| crystal | space group | system | method | remark | result |
|---|---|---|---|---|---|
| Cu2Hf | No. 191 | - | optB88-vdW | - | calculated E_gap 0.00 eV |
| LaPtI | - | Te substituting for I in a sheet, 1 in 8 | HISS | doubtful | E_vac − E_CBM 4.79 eV |
| Zn4CdS3Se2 | No. 119 | - | PET-OMat-S (machine-learned potential) | - | Hill-averaged shear modulus G_H 26.53 GPa; aggregate Young's modulus Y (VRH) 69.42 GPa; stiffness matrix element C11 102.3 GPa; stiffness matrix element C12 28.40 GPa; stiffness matrix element C13 49.55 GPa; stiffness matrix element C33 84.17 GPa |
| Ir3Zn | I4/mmm | Ag substituting for Zn, 1 in 8 | DFT (r2SCAN) | - | density of electronic states g(E) within roughly 0.4 eV on either side of the Fermi level 0.618 states/eV per atom |
| Mn3Nb2Ge | No. 194 | titanium-on-niobium substitution (TiNb), on 1 of 12 sublattice sites | DFT (r2SCAN) | doubtful | energy of substitution -0.29 eV |
| Ca2MnBr6 | P-31m | neutral Ca interstitial, 27-atom cell | rVV10 | - | calculated max. energy gap near E_F 1.314 eV; calculated gap between the highest occupied and lowest unoccupied levels 0.000 eV |
| WTa2HfC4 | No. 8 | - | vdW-DF2 | - | formation enthalpy -0.51 eV atom⁻¹ |
| Cu2TlKCl4(100) slab | No. 23 | film thickness 11.0 Å | WC | - | E_vac − E_CBM 3.40 eV |
| MoNb7 | No. 123 | neutral niobium vacancy defect (VNb) (site 3 of 4), 32-atom cell, Nb-rich growth conditions | hybrid DFT (HSE06) | doubtful: it includes the strain energy of another functional's geometry | defect formation energy 3.08 eV |
| CaSr2P2O8 | No. 166 | germanium-on-phosphorus substitution (GeP), on 1 of 8 sublattice sites | DFT (r2SCAN) | - | net spin magnetic moment per cell 1 μB; largest on-site spin moment 0.347 μB |
| TmBi2O4Cl | P4/mmm | neutral Bi vacancy, 32-atom cell, from the pure elements | DFT (PBEsol) | - | defect formation energy 5.64 eV |
| Ir4FeRu(110) slab | No. 47 | film thickness 6.5 Å | HSE03 | - | net spin moment 0.61 μB per atom |
| Pd5Mn2Mg | No. 139 | neutral palladium vacancy defect (VPd) (next to 2 Mg, 4 Mn and 6 Pd), vs. pure elements, 32 atoms/cell | r2SCAN+rVV10 | doubtful: it includes the strain energy of another functional's geometry | defect formation energy 1.90 eV |
| ZrHf2Se6 | No. 12 | - | rev-vdW-DF2 | - | V/N 24.9 Å³ per atom |
| Heusler AlCu2Ti | - | zirconium-on-copper substitution (ZrCu), on 1 of 16 sublattice sites | DFT (r2SCAN) | - | density of electronic states g(E) within roughly 0.4 eV on either side of the Fermi level 0.509 states/eV per atom |
| ZnCa4Sr3(110) slab | No. 123 | film thickness 8.2 Å | hybrid DFT (HSE06) | - | work function φ 2.66 eV |
| Ti2Co3Al2 | R3m | - | DFT (PBEsol) | doubtful: two programs disagree under PBEsol | net spin moment 0.22 μB per atom |
| Ge2Si2C(010) slab | No. 8 | film thickness 3.6 Å | vdW-DF3-opt1 | doubtful: it includes the strain energy of another functional's geometry | surface energy γ 1.04 J/m^2 |
| cubic cesium cadmium chloride | No. 221 | neutral cesium vacancy defect (VCs), 35-site supercell | DFT (LDA) | doubtful | net spin magnetic moment per cell 0.000 μB; largest on-site spin moment 0.000 μB |
| PdVNb6(100) slab | No. 139 | film thickness 9.1 Å | DFT (r2SCAN) | - | density of electronic states g(E) within roughly 0.2 eV on either side of the Fermi level 1.032 states/eV per atom |
| WMoSi2 | P4mm | (110) surface, 11.2 Å film | optB86b-vdW | doubtful: it includes the strain energy of another functional's geometry | surface energy γ 2.52 J/m^2 |
| CuSrO2 | No. 63 | lutetium-on-strontium substitution (LuSr), on 1 of 8 sublattice sites | SOGGA11 | doubtful: it includes the strain energy of another functional's geometry | energy of substitution -1.69 eV |
| Al2PdPt2Zr3Mg | No. 38 | - | DFT (r2SCAN) | - | density of electronic states g(E) within roughly 0.2 eV on either side of the Fermi level 0.490 states/eV per atom |
| MnFr2Cl4 | No. 139 | selenium-on-chlorine substitution (SeCl) (next to 2 Mn), on 1 of 16 sublattice sites | GAM | doubtful: it includes the strain energy of another functional's geometry | energy of substitution 3.71 eV |
| CuGePS(11-20) slab | No. 160 | film thickness 5.6 Å | HISS | doubtful | E_vac − E_CBM 5.50 eV |
| ordered SnSe1.5Te0.5 | No. 6 | - | vdW-DF-C09 | - | calculated gap between the highest occupied and lowest unoccupied levels 0.000 eV |
| HfCo2Si2 | No. 139 | rhodium-on-silicon substitution (RhSi), on 1 of 10 sublattice sites | SG4 | - | density of electronic states g(E) within roughly 0.4 eV on either side of the Fermi level 0.608 states/eV per atom |
| Zr2Hf2S7Te | No. 6 | selenium-on-sulfur substitution (SeS) (site 3 of 7), on 1 of 14 sublattice sites | DFT (r2SCAN) | - | density of electronic states g(E) within roughly 0.4 eV on either side of the Fermi level 0.134 states/eV per atom |
| SnIn3Ag2Cu2Ni4 | No. 44 | - | MACE-MPA-0 (machine-learned potential) | - | Hill-averaged shear modulus G_H 30.76 GPa; aggregate Young's modulus Y (VRH) 82.02 GPa; maximum phonon frequency at Γ (simulation cell) 232.1 cm^-1; mixing energy relative to Ni2CuAgIn2 and Ni2CuAgSn2 in the Amm2 structure -7.065 meV/atom; ν (Hill average) 0.333; longitudinal sound speed in the polycrystalline material 3.910 km/s |
| Co2Ag3Cu | P3m1 | (11-20) surface, 4.0 Å film | DFT (PBEsol) | - | mean distance to the closest neighbouring atom 2.471 Å; distance between the top and bottom atomic planes of the slab 2.901 Å; minimum distance between any two atoms 2.076 Å |
| ordered W0.75Mo0.25(100) slab | No. 129 | film thickness 4.7 Å | DFT (PBEsol) | - | density of electronic states g(E) within roughly 0.2 eV on either side of the Fermi level 1.321 states/eV per atom |
| Al4Zn4Mg5(101) slab | No. 87 | film thickness 11.3 Å | hybrid DFT (HSE06) | - | work function φ 3.82 eV |